Calculated properties

compound	case	theory	remark	result
regular Al-O bond near the a-Al2O3/a-SiO2 interface	0.6 Å into the amorphous Al2O3 from interface 1, total charge 0, reaction: Al-O + H2O → Al-OH + H-O	HISS + transition-state theory with a kT/h prefactor	one path at one site in one model; the bonds that change differ from those named; an end point may not be fully relaxed; more than one step, with one saddle converged; not checked against measurements	log10(kf/s⁻¹) with zero-point energy correction at 125 °C -1.9; log10(kf/s⁻¹) with zero-point energy correction at 400 °C 4.4
surface reaction RuCl_ad → Ru_ad + Cl_ad on O/Ru(0001) (O precoverage 11.8 atoms nm⁻²)	slab cell with a surface area of 1.02 nm²	harmonic transition-state theory on RPBE//rev-vdW-DF2	the layer rearranges into a higher form than its reference, and a lower one may exist; no saddle, and the path may rise further	log10 k_fwd (s⁻¹) at 200 °C 1.4; log10 k_fwd (s⁻¹) at 300 °C 3.3; log10 k_fwd (s⁻¹) at 400 °C 4.6; log10 of the site-normalized backward rate constant in s⁻¹ at unit coverages, 300 °C 11.3